B1 Cu1 S1 Se1 [Cc] was studied in r2SCAN+rVV10, where its net spin moment equals 0.0 μ_B/atom.
Within r2SCAN meta-GGA, La1 Pd2 Te2 [Pnma] is found to have a net spin moment of 0.0 μ_B/atom.
Ba1 Mg1 Sb2 [I4/mmm] was studied in r2SCAN+rVV10, where its net spin moment equals 0.0 μ_B/atom.
Within r2SCAN+rVV10, Sc2ZrTe4 [C2/m] is found to have a net spin moment of 0.0 μ_B/atom.
Within r2SCAN+U, KGdW2O8 [C2/c] (remark: the magnetic order is undecided) is found to have a net spin moment of 0.0 μ_B/atom.
Ba1 Mn2 O6 Sr1 [P6_3/mmc] was studied in r2SCAN+U, where its net spin moment equals 0.0 μ_B/atom.
Within r2SCAN meta-GGA, B4 Mg1 Ta1 [P6/mmm] is found to have a net spin moment of 0.0 μ_B/atom.
Sc4Bi3Se [Cmmm] was studied in r2SCAN meta-GGA, where its net spin moment equals 0.0 μ_B/atom.
BeHgGe2As4 [I-4] was studied in r2SCAN meta-GGA, where its net spin moment equals 0.0 μ_B/atom.
Within r2SCAN+rVV10, MgZrO3 [R-3] is found to have a net spin moment of 0.0 μ_B/atom.
Within r2SCAN meta-GGA, Ba3 Nb4 O15 Ta1 [P4/mbm] is found to have a net spin moment of 0.0 μ_B/atom.
Within HSE06 hybrid DFT, Ba1 P2 Sn2 [R-3m] is found to have a net spin moment of 0.0 μ_B/atom.
Within r2SCAN+rVV10, Ca1 Se4 Y3 [I4/mmm] is found to have a net spin moment of 0.0 μ_B/atom.
rock-salt GaN [Fm-3m] was studied in HSE06 hybrid DFT, where its net spin moment equals 0.0 μ_B/atom.
Within r2SCAN meta-GGA, As1 Be2 Ge2 P3 [C2] is found to have a net spin moment of 0.0 μ_B/atom.
alpha-Al2O3 [R-3c] was studied in r2SCANh, where its net spin moment equals 0.0 μ_B/atom.